Crystal & Space group & Case & Theory & Remark & Result & measured \\
\hline
ordered Ba₀.₈₇₅Sr₀.₁₂₅S & P6̄m2 & - & r2SCAN & - & formation energy from the elements -2.36 eV/atom & - \\
BaPt4Ge12 & Im-3 & Cu substituting for Pt, 1 in 8 & LDA & doubtful: it includes the strain energy of another functional's geometry & substitutional energy 1.56 eV & - \\
Si₂CGe & Cm & gallium substitutional on silicon (GaSi) (site 4 of 6), with 5.56% gallium & LAK & - & density of electronic states g(E) within roughly 0.4 eV on either side of the Fermi level 0.094 states/eV per atom & - \\
CdTe & - & - & PBEsol & - & electron effective mass 0.06 m0 & electron mass = 0.096 m_e (zincblende, 298 K) \\
Cs₂Te₃ & Immm & (100) surface plane, 6.6 Å thick & TASK & - & work function Φ 3.52 eV & - \\
ordered NiSe₁.₅S₀.₅ & C2/m & 2D slab, 1L & rVV10 & - & cleavage energy 0.62 J/m² & - \\
Mo₂Hf₂C₃ & C2/m & (110) surface plane, 9.0 Å thick & r2SCAN & - & calculated energy band gap 0.00 eV & - \\
Fe₄ScP₂ & P4₂/mnm & (100) surface plane, 10.2 Å thick & HSE06 & doubtful & work function Φ 4.79 eV & - \\
ordered Hf₀.₅Zr₀.₅TaSi & - & film, in (100) orientation,, film thickness ~8 Å & vdW-DF-cx & - & density of electronic states g(E) within roughly 0.2 eV on either side of the Fermi level 1.013 states/eV per atom & - \\
ordered ZnS₀.₂₅Se₀.₅Te₀.₂₅ & R3m & (112̄0) surface plane, 8.0 Å thick & r2SCAN & - & calculated minimum direct band gap 2.346 eV & - \\
AlCdSbS & R3m & - & PBEsol & - & formation energy from the elements -0.42 eV/atom & - \\
FeCoNi & Pnma & - & HISS & - & calculated energy band gap 0.00 eV & - \\
Sn₂ZnFeO₆ & R3 & - & PBEsol & - & density of electronic states g(E) within roughly 0.4 eV on either side of the Fermi level 0.368 states/eV per atom; spin polarization around the Fermi energy -94.84 %; maximum spin magnetic moment on a single atom 3.532 μ_B & - \\
ordered In₀.₈Al₀.₂N & Cm & (010) surface plane, 6.9 Å thick & r2SCAN+D3(BJ) & - & valence band maximum below the vacuum level 5.36 eV & - \\
SnTiSi₂O₈ & Pmmm & - & rigid-ion Morse (force field) & - & bulk modulus 262 GPa & - \\
AuMoV₂ & P4/mmm & mercury substitutional on gold (Hg_Au), 1-in-8 replacement & PBEsol & - & substitutional energy 0.53 eV & - \\